Computed values

rMS-RPBEl run on zinc monoxide (ZnO) (space group R3m), N_{O} (site 3 of 4), 25% N substitution (remark: doubtful) finished: M_tot per cell = 0.316 Bohr magnetons, highest spin magnetic moment among all atomic sites = 0.184 Bohr magnetons
MS0 run on Al₄Ga₄Te₃Se₅ (space group P3m1), Sb_{Se} (site 2 of 5), site fraction 1/20 finished: M_tot per cell = 0.999 Bohr magnetons, highest spin magnetic moment among all atomic sites = 0.165 Bohr magnetons